Computed values

When PtHfIrO₆ (P312, #149) is calculated with r²SCAN, the crystal density is 10.92 g/cc, the energy above the convex hull of competing phases is 193 meV/atom, the crystal binding energy relative to isolated atoms is 5.62 eV atom⁻¹ and the D(EF) is 0.08 per eV per atom. When CsAgI₂ (201) (C2/c, #15) is calculated with r²SCAN, the surface energy γ is 0.1 J/m².